Simulation summary

Task: estimate the MACE-MPA-0 (machine-learned potential) result for LiRuO3 (P21/m, No. 11) (remark: doubtful: it relaxed to a cell whose proportions differ from the given one's by over 8%).
Answer: lowest Γ-point phonon frequency excluding acoustic modes (imaginary reported as negative) 63.30 cm⁻¹

Q: What does DFT (PBEsol) give for K2MgSnTe4 (I-42m)?
A: The lowest Γ-point phonon frequency excluding acoustic modes (imaginary reported as negative) is 46.86 cm⁻¹.

Q: What does SevenNet-0 (machine-learned potential) give for Fe5Ge (P-3m1, No. 164)?
A: The lowest Γ-point phonon frequency excluding acoustic modes (imaginary reported as negative) is 120.8 cm⁻¹.

Task: estimate the PET-OMat-S (machine-learned potential) result for Sc4Au2CuGa (R-3m, No. 166).
Answer: lowest Γ-point phonon frequency excluding acoustic modes (imaginary reported as negative) 49.68 cm⁻¹

Task: estimate the SevenNet-l3i5 (machine-learned potential) result for Sr2AgZn (P4/mmm, No. 123).
Answer: lowest Γ-point phonon frequency excluding acoustic modes (imaginary reported as negative) 57.10 cm⁻¹

Q: What does PET-OMat-S (machine-learned potential) give for Ti2NbPt3 (Imma)?
A: The lowest Γ-point phonon frequency excluding acoustic modes (imaginary reported as negative) is 73.34 cm⁻¹.

Task: estimate the DFT (PBEsol) result for CaZn2AlSi (I-4m2).
Answer: lowest Γ-point phonon frequency excluding acoustic modes (imaginary reported as negative) 103.9 cm⁻¹

Task: estimate the PET-OMat-S (machine-learned potential) result for Rb2PBr5 (I4mm, No. 107).
Answer: lowest Γ-point phonon frequency excluding acoustic modes (imaginary reported as negative) 23.79 cm⁻¹

Task: estimate the PET-OMat-S (machine-learned potential) result for MgSc2Ge2 (P4/mbm, No. 127).
Answer: lowest Γ-point phonon frequency excluding acoustic modes (imaginary reported as negative) 127.5 cm⁻¹

Task: estimate the PET-MAD-S 1.6 (machine-learned potential) result for Al5As3Sb2 (Imm2).
Answer: lowest Γ-point phonon frequency excluding acoustic modes (imaginary reported as negative) 59.60 cm⁻¹

Task: estimate the MACE-MPA-0 (machine-learned potential) result for In4AlPSb4 (Imm2).
Answer: lowest Γ-point phonon frequency excluding acoustic modes (imaginary reported as negative) 37.41 cm⁻¹

Q: What does DFT (PBEsol) give for Mg2PdAl (P63/mmc)?
A: The lowest Γ-point phonon frequency excluding acoustic modes (imaginary reported as negative) is 86.96 cm⁻¹.

Task: estimate the PET-OMAD-S (machine-learned potential) result for ordered In0.25Al0.75As0.25Sb0.75 (Cm, No. 8).
Answer: lowest Γ-point phonon frequency excluding acoustic modes (imaginary reported as negative) 35.39 cm⁻¹

Q: What does DFT (PBEsol) give for Pd2AsTe (P21/c, No. 14)?
A: The lowest Γ-point phonon frequency excluding acoustic modes (imaginary reported as negative) is 44.91 cm⁻¹.

Task: estimate the PET-OMat-S (machine-learned potential) result for LaNiCuGa (R3m, No. 160).
Answer: lowest Γ-point phonon frequency excluding acoustic modes (imaginary reported as negative) 80.64 cm⁻¹

Q: What does PET-MAD-S 1.6 (machine-learned potential) give for ordered W0.5Mo0.5GeSi (Amm2, No. 38)?
A: The lowest Γ-point phonon frequency excluding acoustic modes (imaginary reported as negative) is 155.4 cm⁻¹.

Q: What does DFT (PBEsol) give for TaMnFeSn (F-43m, No. 216)?
A: The lowest Γ-point phonon frequency excluding acoustic modes (imaginary reported as negative) is 160.4 cm⁻¹.

Q: What does DFT (PBEsol) give for Cs2AgCl7 (I4/mmm, No. 139)?
A: The lowest Γ-point phonon frequency excluding acoustic modes (imaginary reported as negative) is 33.71 cm⁻¹.

Q: What does DFT (PBEsol) give for CuAlGe (F-43m, No. 216)?
A: The lowest Γ-point phonon frequency excluding acoustic modes (imaginary reported as negative) is 194.9 cm⁻¹.

Task: estimate the DFT (PBEsol) result for CoNi2Ga3 (P4/mmm).
Answer: lowest Γ-point phonon frequency excluding acoustic modes (imaginary reported as negative) 107.7 cm⁻¹

Q: What does PET-OMat-S (machine-learned potential) give for MgCu2SiSe4 (I-42m, No. 121)?
A: The lowest Γ-point phonon frequency excluding acoustic modes (imaginary reported as negative) is 59.91 cm⁻¹.

Task: estimate the DFT (PBEsol) result for Y5TiN6 (C2/m, No. 12).
Answer: lowest Γ-point phonon frequency excluding acoustic modes (imaginary reported as negative) 50.13 cm⁻¹

Task: estimate the PET-MAD-S 1.6 (machine-learned potential) result for YPd6Zn5 (Cmmm, No. 65).
Answer: lowest Γ-point phonon frequency excluding acoustic modes (imaginary reported as negative) 75.37 cm⁻¹

Task: estimate the PET-MAD-S 1.6 (machine-learned potential) result for Ti3Cu2 (I4/mmm).
Answer: lowest Γ-point phonon frequency excluding acoustic modes (imaginary reported as negative) 150.1 cm⁻¹